* Ag3AsS3 in R3c: DFT (r2SCAN) strongest infrared line 322 cm-1, strongest infrared line's intensity 444 km/mol, total infrared intensity 1081 km/mol, highest polar longitudinal frequency 361 cm-1
* Ba6Mg11F34 in P-1, no. 2, temperature: 600 K: DFT (r2SCAN) frequency below which heat is carried in 100 nm grains (50%) 42 cm-1, frequency below which heat is carried in 100 nm grains (90%) 275 cm-1